Within rev-vdW-DF2 on r2SCAN+rVV10 geometries, the reaction B-O + HF → B-F + H-O of one molecule with one B-O bond in borophosphosilicate glass (Si28B6P4O75, B:P:Si = 3:2:14) (mean over 3 typical bonds) (remark: the same calculation in r2SCAN+rVV10 missed its lab check on reaction energies; the glass is a bond-switching model; at some sites the attacked bond doesn't fully break) is found to have a Δ_rE relative to the infinitely separated molecule and glass, negative if exoergic of -0.24 eV. Within harmonic transition-state theory on rev-vdW-DF2, the reaction SiCl3F* → SiCl2F* + Cl* on Si-terminated NbSi2(10-12) (remark: this method missed its lab check on barriers) is found to have a log10 k_fwd (s⁻¹) at 200 °C of 6.8, a log10 k_fwd (s⁻¹) at 300 °C of 7.8, a log10 k_fwd (s⁻¹) at 400 °C of 8.4, a log10 of the reverse rate constant in s⁻¹ at 300 °C, per site at unit coverages of -1.6 and a common logarithm of the reaction probability per molecule striking the surface from the gas at 300 °C of -5.3. hydrolysis of the Ga–P bond in the GaP cluster model Ga(OH)2(H2O)-PH2 by H2O in aqueous solution (1 further explicit water, in pure water, hydrolysis) was studied in DLPNO-CCSD(T)/CBS//B3LYP-D4 plus ωB97M-V/SMD solvation (remark: this method missed its lab check; the change with temperature is unreliable; the metal has fewer neighbors than in many solids, so may react far more easily than its film; the metal may hold too few waters; ωB97M-V's barriers on metals are below measured ones), where its log₁₀(k_TST/s⁻¹) per bond (pure H₂O, 80 °C) equals -0.4 and its log₁₀(k_TST/s⁻¹) per bond (pure H₂O, 160 °C) equals 0.6. Within hybrid DFT (HSE06), substitutional V on the Mo site next to a vacancy of Se in a freestanding 2H-MoSe2 monolayer (remark: not checked against measurements) is found to have a complex binding energy (energy released on pairing) for neutral defects of 0.34 eV. Within HSE06 on r2SCAN geometries, an O atom (bonded to 2 In, 1 Ga and 1 Zn; 3.62 Å from the defect) at an O vacancy holding two H (charge 0; as two H on metals; the missing O was bonded to 2 In, 1 Ga and 1 Zn; nearest metals In at 1.8 Å, Ga at 2.1 Å, Zn at 2.4 Å, In at 2.4 Å and In at 3.4 Å) in amorphous In-Ga-Zn oxide (In:Ga:Zn = 2:3:1) (remark: such values missed their lab check; a learned potential made the glass) is found to have a ¹⁷O quadrupole coupling constant (C_Q) of 3.24 MHz. A substitutional Se impurity at the O site in ZnGaInO4 (P2/m) (Ga and Zn ordered in rows, charge +1, spin 1/2, on the O site with 2 Ga and 2 Zn at a mean 2.03 Å, about Cs symmetry, nucleus: O with 1 Zn at 1.94 Å and 3 In at 2.17 to 2.18 Å, 2.96 Å from the atom with the most spin) was studied in r2SCAN on HSE06 geometries (remark: this charge is never the stable one), where its e²qQ/h for ¹⁷O equals -1.20 MHz and its N↑ − N↓ in the atom's Voronoi cell equals 0.078 electrons. An O atom (in C5O5W; bonded to C, and to 3 Mo of the surface) of the adsorbed product of the step W(CO)6 → W(CO)5* + CO* on bare Mo(110) surface (coverage 0.89 per nm²) was studied in PBEsol ΔSCF on r2SCAN+rVV10 geometries (remark: its lab check passed, but had no case like this; the product may have lower forms), where its BE(O 1s) relative to the Fermi edge with single-line experimental calibration equals 531.96 eV. the first intermediate in the aqueous cleavage of the Si-Ge bond of Si(GeH3)3-GeH3 (a cluster model of SiGe) by F⁻ (3 further explicit waters, etchant at 1 mol/L, associative path; at this point: adduct) was studied in B3LYP-D4/C-PCM, where its r(Si–Ge_leaving) equals 2.395 Å, its Si-F bond length (entering group) equals 1.866 Å and its bond angle between the newly attached and departing groups equals 91 deg. Within LAK ΔSCF on r2SCAN geometries, a Ga atom (neighbours O at 1.89, 1.89, 1.93 and 1.97 Å; H at 1.65 Å; nearest metal Ga at 3.00 Å; 1.65 Å from the defect) at interstitial H (charge -1; as H on metal; nearest metals Ga at 1.7 Å, Ga at 2.2 Å, In at 2.3 Å, In at 2.9 Å and Ga at 3.1 Å) in amorphous In-Ga oxide (In:Ga = 1:1) (remark: not checked against measurements; a learned potential made the glass; usually not the lowest form at this charge; includes a lasting rearrangement of the glass; without the cell's charged background, about 0.2 eV higher per unit of positive charge) is found to have a Ga 2p XPS binding energy shift vs. the mean over Ga atoms in the defect-free film of -0.63 eV. the adsorbate cyclo[CH(SiH2)CHCHCHCH] on a CoSi2(110) slab with Co and Si both in the terminating layer was studied in rev-vdW-DF2 (remark: this method missed its lab check), where its formation energy relative to SiH4(g), CH4(g) and H2(g) equals 4.16 eV. a regular Al-O bond near the interface of Al2O3 on cation-terminated In0.5Ga0.5As(001) (1.3 Å into the amorphous Al2O3 from interface 1, the upper cation-terminated (001) face of In0.5Ga0.5As against Al2O3, total charge 0, reaction: among the atoms of Al-O + H2, a step that breaks Ga-O, O-Al, O-Al and H-H and forms Ga-H, In-O and O-H) was studied in hybrid DFT (HSE06) (remark: one path at one site in one model; not checked against measurements), where its formation energy of the final state from the neutral site and gas-phase H2 equals 1.31 eV. Within HSE06 on r2SCAN geometries, an O atom (bonded to 1 In and 3 Zn; 3.41 Å from the defect) at an O vacancy (charge 0; the missing O was bonded to 4 Zn; nearest metals Zn at 1.7 Å, Zn at 1.9 Å, Zn at 1.9 Å, Zn at 3.0 Å and In at 3.4 Å) in amorphous In-Ga-Zn-O (In:Ga:Zn = 1:1:4) (remark: such values missed their lab check; a learned potential made the glass; the sign means little, as η is near 1) is found to have a ¹⁷O quadrupole coupling constant (C_Q) of -3.05 MHz. Within optB88-vdW//rev-vdW-DF2, the reaction C2H6* → 2 CH3* on Si-terminated C49-TiSi2(021) (axes a < c < b) (remark: the same calculation in rev-vdW-DF2 missed its lab check) is found to have an activation energy (E_a) relative to the adsorbed reactant state of 2.27 eV and an E_TS relative to the gas-phase reactant of 2.01 eV. Within r2SCAN+rVV10, the reaction Si-N + HBr → Si-Br + H-N of one molecule with one Si-N bond in Si2N2O with an amorphous structure (at one 1.78 Å bond picked as typical, with the attacked Si bonded to 1 O and 3 N, and the leaving N to 3 Si at angles of 123° and 123° to the bond, in the product) (remark: a learned potential made the glass; the molecule splits at another bond first; the attacked bond doesn't fully break) is found to have a net Bader charge of the silicon atom under attack of 3.01 e, an atoms-in-molecules (AIM) net charge of the leaving nitrogen of -1.94 e, a Bader charge q of the Br from the incoming molecule of -0.68 e and a partial charge (Bader) on the transferred H of 0.42 e. Within PBE0-D3(BJ)//ωB97X-D3(BJ), dissociative ionization of gaseous Pt(CO)2(PF3) to Pt(CO)(PF3)⁺ + CO + 2e⁻ by electron impact (remark: not checked against measurements) is found to have a thermodynamic threshold (T = 0 K) of 9.95 eV. Ga4Cr (Im-3m) (r2SCAN structure) was studied in DFT (PBEsol), where its resistivity–mean free path product, constant-λ approximation equals 117 ×10⁻¹⁶ Ω m². Within ωB97M-V//r2SCAN+rVV10 with a CCSD(T) cluster correction, the etch step (*O)3SiF + HF(g) + H2O(g) → (*O)2SiF2 + *OH + H2O(g) (HF breaking the Si-O back bond, with H2O as the proton's relay) on α-cristobalite SiO2(101) with 4.9 single Si-OH groups per nm² (1.63 nm² cell) (remark: not checked against measurements) is found to have a joint adsorption energy of both molecules prior to reaction, with negative values for bound states of -1.15 eV, a ΔE (separated reactants → separated products) of 0.19 eV and a reaction energy before product desorption, relative to the separated reactants of -0.31 eV. Within scalar-relativistic r2SCAN, an isolated Ne⁰–Si⁰ atom pair (lowest electronic state found, spin-unrestricted) is found to have a net number of unpaired spins at a separation of 0.1 Å of 0.00, a net number of unpaired spins at a separation of 0.125 Å of 0.00, a net number of unpaired spins at a separation of 0.15 Å of 0.00, a net number of unpaired spins at a separation of 0.2 Å of 0.00, a net number of unpaired spins at a separation of 0.25 Å of 0.00 and a net number of unpaired spins at a separation of 0.3 Å of 0.00. CH3NHCH* dissociation to CH3NHC* + H* at the (0001) surface of ruthenium was studied in r2SCAN+rVV10//rev-vdW-DF2 (remark: the same calculation in rev-vdW-DF2 missed its lab check), where its activation energy (E_a) relative to the adsorbed reactant state equals 0.02 eV. The reaction HBpin → B(pin)* + H* (HBpin = pinacolborane) on clean TiN(100) (1.16 nm² cell) was studied in r2SCAN+rVV10, where its transition-state Bader charge of the reacting Ti atom equals 1.81 e, its transition-state Bader charge of the reacting B atom equals 2.31 e and its transition-state Bader charge of the reacting H atom equals -0.54 e. Within DFT (PBEsol), B31 NiSi (remark: not checked against measurements) is found to have a ρ₀λ product along a (constant mean free path approximation) of 10.8 ×10⁻¹⁶ Ω m², a product of bulk resistivity and electron mean free path for current along b, with constant mean free path of 12.9 ×10⁻¹⁶ Ω m², a ρλ along the c axis at constant λ of 14.6 ×10⁻¹⁶ Ω m² and an orientation-averaged ρ₀λ figure of merit in the constant-mean-free-path approximation of 12.6 ×10⁻¹⁶ Ω m². solid Zr(C17H33N2Si2)(Me) (C17H33N2Si2 has SMILES CC(C)(C)[N-][Si](C)(C)c1cc[c-]([Si](C)(C)[N-]C(C)(C)C)c1) (molecular crystal, space group P21/c, 4 formula units per primitive cell) was studied in r2SCAN+rVV10//rev-vdW-DF2 (remark: the same calculation in rev-vdW-DF2 missed its lab check on differences between like compounds), where its ΔE_sub (static, no vibrations) equals 125.1 kJ/mol and its ΔH_sub(298 K) estimated as ΔE_static − 2RT equals 120.1 kJ/mol. InMe3 adsorbed on bare monoclinic HfO2(-111) (coverage 0.76 per nm², intact) was studied in r2SCAN+rVV10, where its minimum C-Hf distance between adsorbate C and surface Hf equals 2.63 Å, its minimum In-O distance between adsorbate In and surface O equals 2.16 Å and its largest-magnitude change in In-C bond length on adsorption (signed) equals 0.141 Å. Within HSE06 on r2SCAN geometries, H_i at the 90° Si-core Shockley partial in the basal plane of SiC (P63mc) (4H polytype, Burgers vector 1/3⟨1-100⟩, line along ⟨11-20⟩, glide plane (0001), core structure: glide set, with the single-period reconstruction, one defect per 12.3 Å of line) (remark: the same calculation in r2SCAN missed its lab check in Si; the clean core has a lower form, which was corrected for) is found to have a defect–dislocation interaction energy, attraction counted as positive, Fermi energy 0.76 eV above the valence band edge of 1.42 eV and a defect–dislocation interaction energy, attraction counted as positive, Fermi energy 2.61 eV above the valence band edge of 1.14 eV.